{"compound": "La2Pd4GaP3", "space_group": "P-4m2", "method": "r2SCAN", "real permittivity ε′ at 633 nm": -1.3, "ε″(633 nm)": 13}
{"compound": "SrLaTcN4", "space_group": "P21/m", "method": "r2SCAN", "La 5d PDOS per atom integrated over occupied states": 1.4, "occupied La 5d band center relative to the valence band maximum [eV]": -2.16, "La 4f PDOS per atom integrated over occupied states": 0.2, "occupied La 4f band center relative to the valence band maximum [eV]": -1.09, "Tc 4d PDOS per atom integrated over occupied states": 4.5, "occupied Tc 4d band center relative to the valence band maximum [eV]": -3.99}
{"compound": "β-GaSe", "space_group": "P63/mmc", "method": "r²SCAN+rVV10", "average Bader volume of Ga [Å3]": 17.2, "average Bader volume of Se [Å3]": 32.0}
{"compound": "HfNi15Zn4", "space_group": "P4/mmm", "method": "r2SCAN", "enthalpy of formation [eV per atom]": -0.18}